Calculated properties

compound  theory  remark  dissociation energy at 0 K [eV]
gas-phase dissociation AsHMe2⁺ → AsHMe⁺ + CH3  ωB97M-V//ωB97X-D3(BJ)  not checked against measurements  2.74
gas-phase dissociation PH2(SMe)⁺ → PH(SMe)⁺ + H  ωB97M-V//ωB97X-D3(BJ)  not checked against measurements  2.12